{"compound": "4H-carborundum", "system": "C_Si–Cl_C center, 4H polytype, charge +3, on the Si site with 4 C at 1.88 to 1.89 Å and the C site with 4 Si at 1.88 to 1.90 Å, atom: C with 3 C at 1.52 to 1.53 Å, part of the defect", "method": "HSE06 ΔSCF on r2SCAN geometries", "remark": "such values missed their lab check", "core-level C 1s binding-energy shift (relative to the mean over C's sites in the perfect crystal) [eV]": 4.72}
{"compound": "bare Mo(110) surface", "system": "Cl atom (bonded to 3 Mo of the surface; one of 4 alike) of reacted WCl6 (split into Cl2W (on Mo) and 4 × Cl (on Mo)), at a coverage of 0.89/nm²", "method": "r2SCAN+rVV10", "remark": "other products may be lower", "shortest bond length Cl-Mo (to the surface) [Å]": 2.49, "longest bond length Cl-Mo (to the surface) [Å]": 2.60, "height above the adsorbate-free surface's top heavy atom [Å]": 1.9}
{"compound": "the reaction Rh(Me-amd)(CO)* → Rh(Me-amd)* + CO* on Si-terminated MnP-type RhSi(011) (axes b < a < c) precovered with 15.2 Si per nm²", "system": "1.58 nm² cell, Me-amd: N,N'-dimethylacetamidinate", "method": "harmonic transition-state theory on RPBE//rev-vdW-DF2", "remark": "the surface itself rearranges; an adsorbed state may be short-lived; the barrier may be far too high, as the path may not begin at the reactant's lowest pose", "log10 of the forward rate constant in s⁻¹ (200 °C)": 4.1, "log10 of the forward rate constant in s⁻¹ (300 °C)": 5.7, "log10 of the forward rate constant in s⁻¹ (400 °C)": 6.8}
{"compound": "isolated slab with 6 metal-atom layers built from bulk ferroelectric Pca21 HfO2 in the (100) orientation", "system": "polarization along c, H2O adsorbed on both sides, 2 per side per 25 Å² surface cell", "method": "LDA on r2SCAN+rVV10 geometries", "remark": "the same calculation in r2SCAN+rVV10 missed its lab check; the bare film is only metastable", "energy change from the bare film (per H2O taken up, negative if favorable) [eV]": -1.888}
{"compound": "aluminium nitride", "system": "Zn_Al–H_i center, total magnetic moment 1 μB for q = -1 and 0 μB for q = -2", "method": "DFT-r2SCAN", "remark": "one charge is never the lowest (negative U); the pair isn't bound at some charges; such values missed their lab check", "relaxation energy (charge -1, from the geometry of charge -2) [eV]": 1.10, "Huang Rhys factor (charge -1, from the geometry of charge -2)": 17, "effective phonon energy (charge -1, along the -1/-2 configuration coordinate) [meV]": 59, "relaxation energy (charge -2, from the geometry of charge -1) [eV]": 1.44, "Huang Rhys factor (charge -2, from the geometry of charge -1)": 19, "effective phonon energy (charge -2, along the -1/-2 configuration coordinate) [meV]": 72}
{"compound": "HfZrO4", "space_group": "Pc", "system": "Sc on Hf's site, net spin 1 μB at charge 0 and 0 μB at charge -1", "method": "HISS", "remark": "the same atoms are lower as another defect; such values missed their lab check", "vertical emission energy if radiative (electron capture at charge 0) [eV]": 3.78}
{"compound": "ordered AlSb0.75As0.25", "space_group": "P-43m", "system": "Y_Al, atomically ordered alloy", "method": "r2SCAN+rVV10 with HSE06 band edges", "only stable charge [e]": 0.00}
{"compound": "zirconium disilicide", "space_group": "Cmcm", "system": "Na in solid solution, Δμ_i ≤ 0 and vacancy E_f ≥ 0 as the only bounds on the rich limits, no limits from other compounds", "method": "RPBE on r2SCAN geometries", "remark": "not checked against measurements", "equilibrium activation energy of diffusion as an interstitial, from its most stable site (Zr-rich) [eV]": 4.32, "equilibrium activation energy of diffusion as an interstitial, from its most stable site (Si-rich) [eV]": 3.93}
{"compound": "decomposition of surface-bound Ir(CH2CHCH2)3 to surface-bound Ir(CH2CHCH2)2(CH2CHCH) and H on Ir(111) with 1.9 coadsorbed CH2CHCH2 per nm²", "system": "surface cell area 1.61 nm²", "method": "rev-vdW-DF2", "remark": "this method missed its lab check on clean surfaces' barriers", "activation barrier from the adsorbed reactant [eV]": 0.73}
{"compound": "addition reaction WOF4 + N2H4 → W(NH2NH)(OH)F4 in the gas phase", "method": "PW6B95-D3(BJ)//ωB97X-D3(BJ)", "remark": "not checked against measurements", "reaction enthalpy at 298 K [kJ/mol]": -36.9}
{"compound": "the reaction H2* + Cl* → HCl* + H* on Co/Si-terminated CoSi(100) precovered with 8.5 Cl per nm²", "system": "1.17 nm² cell", "method": "r2SCAN+rVV10//rev-vdW-DF2", "remark": "the same calculation in rev-vdW-DF2 missed its lab check on clean surfaces' barriers; the surface itself rearranges; the layer rearranges into a higher form than its reference, and a lower one may exist; the barrier may be too high, as the path starts above the reactants' lowest state; the slab's lower magnetic state isn't used", "activation barrier from the separately adsorbed reactants [eV]": 0.79}
{"compound": "indium monophosphide", "system": "Ga_P, charge +4, atom: P with 4 In at 2.55 to 2.72 Å and 1 Ga at 2.70 Å, 2.7 Å from the defect", "method": "r2SCAN ΔSCF", "remark": "such values missed their lab check, which had only other elements; one k-point can split like atoms by about 0.3 eV", "core-level P 2p binding-energy shift (relative to the perfect crystal) [eV]": 1.18, "initial-state part of the P 2p shift (relative to the perfect crystal) [eV]": 1.29, "final-state (screening) part of the P 2p shift (relative to the perfect crystal) [eV]": -0.11}
{"compound": "beta-ZrF4 (100)", "system": "ligand transfer F* + Zn(CH3)2 → CH3* + ZnF(CH3), which hands CH3 to a top Zr atom (originally bonded to 6 F), 1.54 nm² surface cell", "method": "r2SCAN+rVV10", "remark": "the saddle covers only part of the step; the saddle may be that of another motion", "zero-point correction to the activation barrier (from the adsorbed state) [eV]": -0.01, "zero-point correction to the transition-state energy (relative to the separated reactants) [eV]": 0.06}
{"compound": "bare β-Ga2O3(010)", "system": "surface Ga atom (bonded to 5 O; 1.7 Å below the adsorbate-free surface's top heavy atom) beside reacted AlMe2Cl (split into CH3AlCl (on Ga and O) and CH3 (on Ga)), coverage 0.73 per nm²", "method": "PBEsol ΔSCF on r2SCAN+rVV10 geometries", "remark": "its lab check passed, but had no case like this; the surface is metastable, as it has a lower form; its calibration, in a metal, may not carry over; other products may be lower", "core-level Ga 2p3/2 binding energy (from the vacuum level of the adsorbate-free surface, calibrated to one measured line) [eV]": 1123.34}
{"compound": "gas-phase abstraction ScCp2Cl + CH3 → ScCp2 + CH3Cl", "method": "PW6B95-D3(BJ)//ωB97X-D3(BJ)", "remark": "the same calculation in ωB97M-V missed its lab check on transition metals' reaction enthalpies", "reaction enthalpy at 298 K [kJ/mol]": 130.0}
{"compound": "β-Si3N4(0001) with 6.0 NH2 and 6.0 NH per nm²", "system": "reaction N-H* + Cu(dmap)2 → N-Cu(dmap)* + Hdmap (first ligand exchange; dmap = 1-dimethylamino-2-propoxo), 1.50 nm² cell", "method": "r2SCAN+rVV10", "zero-point correction to the activation barrier (from the adsorbed state) [eV]": -0.12, "zero-point correction to the transition-state energy (relative to the separated reactants) [eV]": -0.11, "zero-point correction to the adsorption energy before reaction [eV]": 0.01, "zero-point correction to the reaction energy (from the separated reactants to the separated products) [eV]": 0.02}
{"compound": "SiH3 on N(CH3)2-covered, Si-terminated TaSi2(10-12) (N(CH3)2 coverage 3.9 nm⁻²)", "system": "surface cell area 1.53 nm²", "method": "rev-vdW-DF2", "remark": "this method missed its lab check on clean surfaces; the surface itself rearranges; the layer rearranges into a higher form than its reference, and a lower one may exist", "formation energy (against SiH4(g) and H2(g)) [eV]": -0.38, "change in adsorption energy from the clean surface (positive if weaker) [eV]": 0.51}
{"compound": "the reaction SiI3CH2CHCH2* → CH2CHCH2* + SiI3* on Co/Si-terminated CoSi2(110)", "method": "rev-vdW-DF2", "remark": "not checked against measurements", "reaction energy (each species adsorbed separately) [eV]": -0.84}
{"compound": "vacancy-compensated Be-doped Pca2₁ HfO2, Be on 3.12% of cation sites and vacancies on 1.56% of O sites", "system": "+2% biaxially strained (111) film, disorder represented by a single Hf31BeO63 SQS, concerted polarization flip, polar and spacer layers exchanging roles", "method": "HSE06 on r2SCAN+rVV10 geometries", "remark": "not checked against measurements; may be too low, as this method's own top may lie elsewhere; another path to the same state is lower", "switching barrier [meV per formula unit]": 38.0}
{"compound": "cleavage of the Ta–N bond in TaO(OH)2-NHTaO(OH)2 by HO2⁻ in aqueous solution, the O-O bond of the attacking HO2⁻ staying whole, TaO(OH)2-NHTaO(OH)2 modelling oxidized Ta nitride surfaces", "system": "pathway with the entering group first bound to the metal, at 1 M etchant with 3 more explicit waters", "method": "ωB97M-V/SMD//B3LYP-D4", "remark": "this method missed its lab check; the metal has fewer neighbors than in many solids, so may react far more easily than its film; the metal may hold too few waters; ωB97M-V's barriers on metals are below measured ones; forms with a further bridge, which can be much lower, were left out", "gas-phase electronic part of the Gibbs energy barrier at 25 °C [kJ/mol]": 59.3, "continuum solvation part of the Gibbs energy barrier at 25 °C [kJ/mol]": 16.3, "zero-point part of the Gibbs energy barrier at 25 °C [kJ/mol]": -10.0, "thermal enthalpy part of the Gibbs energy barrier at 25 °C [kJ/mol]": 0.6, "entropic (-TΔS) part of the Gibbs energy barrier at 25 °C [kJ/mol]": -1.6}
{"compound": "C-type yttrium(III) oxide", "system": "V_Y–H_i center, charge -1, spin 1/2, on the Y site with 6 O at a mean 2.28 Å, about C1 symmetry, nucleus: Y with 6 O at 2.19 to 2.31 Å, 2.29 Å from the atom with the most spin", "method": "PBEsol on HSE06 geometries", "remark": "this charge is never the stable one; the isotropic part lacks core polarization", "isotropic ⁸⁹Y hyperfine coupling a [MHz]": 6.32, "axial ⁸⁹Y hyperfine coupling b (A∥ = a + 2b) [MHz]": 0.07}
{"compound": "ZnO with dual cation substitution by Na (8.33%) and Ga (8.33%) in the layered-hexagonal (h-BN-type) phase, layers held planar", "system": "stress-free, Zn40Na4Ga4O48 SQS supercell, one configuration", "method": "DFT-r2SCAN", "remark": "not checked against measurements", "energy relative to the wurtzite phase [meV per formula unit]": 79.4}
{"compound": "the reactant complex of the gas-phase protolysis Ru(NH2)2F3 + NH3 → Ru(NH2)3F2 + HF", "system": "doublet", "method": "ωB97M-V//ωB97X-D3(BJ)", "remark": "not checked against measurements", "enthalpy at 298 K relative to the separated reactants [kJ/mol]": -54.6}
{"compound": "α-quartz GeO2", "space_group": "P3121", "system": "Y on Ge's site, charge +2, spin 3/2, about C1 symmetry, nucleus: O with 1 Ge at 1.79 Å, with the most spin", "method": "r2SCAN on HSE06 geometries", "remark": "a lower, rearranged state exists; a state with opposed spins is lower; the ground state is unsure", "quadrupole coupling eQVzz/h of ¹⁷O [MHz]": -14.0, "net spin on the atom (in its Voronoi cell) [electrons]": 1.018}